formula, space group, theory, calculated energy band gap [eV]
ZrTe2, "P-3m1, no. 164", HSE06+SOC, 0.00